Simulation summary

With r²SCAN+rVV10, we obtain for Ba3AuAs (C2/m) a volume magnetization μ0M of 0.045 T and a degree of spin polarisation at the Fermi energy of 16 %.
With r²SCAN+U, we obtain for CuMg30VO32 (P4/mmm, No. 123) a volume magnetization μ0M of 0.039 T and a degree of spin polarisation at the Fermi energy of 100 %.
Calculations on K4NaPu3O8 (R-3m, No. 166) with r²SCAN yield a volume magnetization μ0M of 0.57 T and a degree of spin polarisation at the Fermi energy of 100 %.
Calculations on MgZr3Cu4 (I4/mmm, No. 139) with r²SCAN yield a volume magnetization μ0M of 0.14 T and a degree of spin polarisation at the Fermi energy of 10 %.
Calculations on Na2InNpCl8 (P-1, No. 2) with r²SCAN+rVV10 yield a volume magnetization μ0M of 0.15 T.
Calculations on CrSnTe3 (P2_1/m, No. 11) with r²SCAN+rVV10 yield a volume magnetization μ0M of 0.24 T and a degree of spin polarisation at the Fermi energy of 16 %.
With r²SCAN+U, we obtain for Li2NiGaO4 (P2/m, No. 10) a volume magnetization μ0M of 0.17 T.
With r²SCAN, we obtain for CsCuInP6O18 (P-1, No. 2) a volume magnetization μ0M of 0.029 T.
Calculations on RbTcF6 (R-3m, No. 166) with r²SCAN yield a volume magnetization μ0M of 0.18 T.
Calculations on CsGd(SO4)2 (P-3) with r²SCAN yield a volume magnetization μ0M of 0.37 T.
Calculations on Sr2InTcO6 (P2_1/c, No. 14) with r²SCAN yield a volume magnetization μ0M of 0.18 T and a degree of spin polarisation at the Fermi energy of 100 %.
With r²SCAN, we obtain for EuRuGe (P4/nmm) a volume magnetization μ0M of 1.28 T and a degree of spin polarisation at the Fermi energy of 67 %.
With r²SCAN+U+rVV10, we obtain for Sr2CrCl6 (P2_1/c, No. 14) a volume magnetization μ0M of 0.21 T.
With r²SCAN, we obtain for LiEuW2O8 (P2/c) a volume magnetization μ0M of 0.47 T.
With r²SCAN, we obtain for Ni2CoSe4 (Cm) a volume magnetization μ0M of 0.018 T and a degree of spin polarisation at the Fermi energy of -31 %.
Calculations on Co5Ni4 (I4/mmm, No. 139) with r²SCAN yield a volume magnetization μ0M of 1.44 T and a degree of spin polarisation at the Fermi energy of -70 %.
With r²SCAN, we obtain for Sc2Ru3Si (P6_3/mmc, No. 194) a volume magnetization μ0M of 0.22 T and a degree of spin polarisation at the Fermi energy of -5 %.
With r²SCAN, we obtain for Y2RuGeSi (C2/m, No. 12) a volume magnetization μ0M of 0.023 T and a degree of spin polarisation at the Fermi energy of 39 %.
Calculations on Fe4Pt5 (I4/mmm, No. 139) with r²SCAN yield a volume magnetization μ0M of 1.36 T and a degree of spin polarisation at the Fermi energy of -52 %.
With r²SCAN, we obtain for V4AuC2As (P-6m2, No. 187) a volume magnetization μ0M of 0.077 T and a degree of spin polarisation at the Fermi energy of 9 %.
With r²SCAN+U, we obtain for KNp(SO4)2 (P-1, No. 2) a volume magnetization μ0M of 0.29 T.
With r²SCAN, we obtain for FeNiRh (I4mm, No. 107) a volume magnetization μ0M of 1.54 T and a degree of spin polarisation at the Fermi energy of -76 %.
With r²SCAN+rVV10, we obtain for PaHSeI (R3m, No. 160) a volume magnetization μ0M of 0.12 T and a degree of spin polarisation at the Fermi energy of 100 %.
Calculations on MnP4O11 (P2_1/c, No. 14) with r²SCAN+U yield a volume magnetization μ0M of 0.27 T.
With r²SCAN+U+rVV10, we obtain for Pb3MnCl8 (C222, No. 21) a volume magnetization μ0M of 0.15 T.
With r²SCAN+U+rVV10, we obtain for NaTlV2Cl8 (R-3, No. 148) a volume magnetization μ0M of 0.15 T.
Calculations on Sr2RhZrO6 (Fm-3m, No. 225) with r²SCAN yield a volume magnetization μ0M of 0.090 T and a degree of spin polarisation at the Fermi energy of -100 %.
With r²SCAN+U, we obtain for BaCaCrF7 (P2/c, No. 13) a volume magnetization μ0M of 0.25 T.
With r²SCAN+U+rVV10, we obtain for CsCeCo2Cl8 (R-3, No. 148) a volume magnetization μ0M of 0.24 T.
With r²SCAN, we obtain for TiV2Al (F-43m, No. 216) a volume magnetization μ0M of 0.024 T and a degree of spin polarisation at the Fermi energy of 30 %.
Calculations on KGdSiTe4 (P21) with r²SCAN+rVV10 yield a volume magnetization μ0M of 0.34 T.
With r²SCAN+U, we obtain for Rb2Co3F8 (C2/m, No. 12) a volume magnetization μ0M of 0.49 T.